DFT results

Ga$_{3}$BN$_{3}$P(11$\bar{2}$0) surface (P3m1), 7.9 Å film by PBEsol => ionization energy 5.2 eV
Ta$_{6}$PtSn intermetallic (Pm$\bar{3}$), neutral platinum on the tin site (Pt$_{\mathrm{Sn}}$), 32-atom cell, from the pure elements by r2SCAN => defect formation energy -2.0 eV
Co$_{3}$Ni$_{2}$Ag$_{3}$ intermetallic (Cmmm) by LDA => density of states within about 0.4 eV of the Fermi level 1.270 states/eV per atom, spin polarisation near the Fermi level -74.06 %, largest spin moment on one atom 1.737 μB, magnetocrystalline anisotropy (positive for an easy axis) 0.002 meV/atom, magnetocrystalline anisotropy per volume (positive for an easy axis) 0.026 MJ/m³, orbital moment of the most magnetic element 0.121 μB
Co7Pd2Ni5 (P3m1) by SOGGA => density of states within about 0.4 eV of the Fermi level 1.249 states/eV per atom, spin polarisation near the Fermi level -63.55 %, largest spin moment on one atom 1.764 μB
La$_{3}$Pd$_{2}$Ag intermetallic (R$\bar{3}$c), neutral lanthanum on the silver site (La$_{\mathrm{Ag}}$), 24-atom cell, from the pure elements by PBEsol => defect formation energy 0.9 eV
Ga$_{2}$BiSbO$_{8}$(100) surface (Cmmm), 9.7 Å film by r2SCAN => mean distance to the nearest neighbour 1.949 Å, distance between the film's outermost nuclei 9.009 Å, shortest distance between two atoms 1.881 Å
Hg$_{4}$TeSO$_{8}$ (P2) by r²SCAN+D3(BJ) => energy of formation -0.9 eV/atom
AuCuF6 (P21/c), (010) surface, 11.0 Å film by HISS (remark: doubtful: it includes the strain energy of another functional's geometry) => surface energy -0.1 J/m2